Computed values

Task: estimate the DFT-HSE06 result for Mg5ZnTe2SSe3 [P1] (remark: doubtful: it includes the strain energy of another functional's geometry).
Answer: enthalpy of mixing ΔH_mix from the R3 end members Mg5ZnS3Se3 and Mg5ZnTe3Se3 0.872 meV atom⁻¹

Q: What does AM05 give for Mg5ZnTeS2Se3 [P1]?
A: The enthalpy of mixing ΔH_mix from the R3 end members Mg5ZnS3Se3 and Mg5ZnTe3Se3 is 1.232 meV atom⁻¹.